First-principles data

According to PET-OMat-S (machine-learned potential), Cd1 Pb2 Sn1 Te4 in Cccm has a bulk modulus of 40 GPa.
According to CAM-B3LYP, monoclinic Ba₂BiTaO₆ (-0.75% uniaxial strain along [001]) has a lowest photon energy hν with α ≥ 10 μm⁻¹ of 6.849 eV, a reflectivity at 589 nm of 10.78 %, a refractive index n (λ = 589 nm) of 1.978, an optical constant k at λ = 589 nm of 0.000, a refractive index n (λ = 193 nm) of 2.407 and an optical constant k at λ = 193 nm of 0.002.
According to DFT-PBEsol, Mg4 O9 Ta2 in P-3c1 (P-3c1 order with 17% unlike pairs) has a total energy minus that of the P-3c1 configuration in which 50% of pairs are unlike of 190.2 meV per atom.
According to DFT-PBEsol, Ge1 Pb4 S5 in I4 has a median energy of optical transitions of 2.605 eV.
At the DFT-PBEsol level, Co1 Hf6 Se2 in P-62m (+1.6% uniaxial strain along [1-100]) shows a density of states within about 0.2 eV of the Fermi energy of 0.524 states/eV per atom, a total energy per atom referenced to zero strain of 2.287 meV per atom and a σ_uniaxial (tensile > 0) of 2.593 GPa.
At the MACE-MPA-0 (machine-learned potential) level, C5 Nb1 Si3 Ti1 in P3m1 shows a heat of formation of -0.14 eV atom⁻¹.
According to DFT (r2SCAN), CeGaO3 in Pm-3m (remark: doubtful: the run may have ended in a false, metastable or unconverged electronic or spin state) has a lowest photon energy hν with α ≥ 10 μm⁻¹ of 3.811 eV, a reflectivity at 589 nm of 14.66 %, a refractive index n (λ = 589 nm) of 2.241, an optical constant k at λ = 589 nm of 0.000, a refractive index n (λ = 193 nm) of 2.578 and an optical constant k at λ = 193 nm of 0.775.
At the PBEsol+DMFT level, Fe1 Ga1 Pt2 in P4/mmm shows a highest long-lived on-site d-electron moment in the paramagnetic (PM) phase of 2.643 Bohr magnetons and a largest instantaneous d-shell moment m_inst of 2.812 Bohr magnetons.
At the HSE12s level, N9 Sb1 in R-3 shows a computed band gap of 3.90 eV.
At the MACE-MPA-0 (machine-learned potential) level, Mg2 O1 Sc6 in Fm-3m (remark: without LO-TO splitting) shows a top zone-centre optical mode of 331 cm⁻¹.
According to RS-DDH+SOC, Ba1 O3 Sr2 in C2/m has a computed band gap of 5.07 eV.
According to SevenNet-0 (machine-learned potential), Ir1 La4 O7 in C2/m (-1.5% uniaxial strain along [010]) has an atomic volume of 15.7 A^3/atom.